Q: What does r2SCAN+rVV10 give for the ligand transfer O* + SO2Cl2 → O-SO2Cl* + Cl*, which hands Cl to a top Zn atom (originally bonded to 3 O) on bare wurtzite ZnO(10-10) (1.34 nm² cell)?
A: The Bader charge of the reacting Zn atom at the transition state is 1.27 e, the Bader charge of the reacting O atom at the transition state is -1.19 e, the Bader charge of the reacting S atom at the transition state is 2.87 e and the Bader charge of the reacting Cl atom at the transition state is -0.22 e.

Task: estimate the r2SCAN+rVV10 result for the reaction H2 → H* + H* (dissociative adsorption) on bare amorphous InGaZnO4 (1.16 nm² cell) (remark: one patch of a glass that a learned potential made; charges from the smooth valence density).
Answer: Bader charge of the reacting Zn atom at the transition state 1.23 e and Bader charge of the reacting O atom at the transition state -1.17 e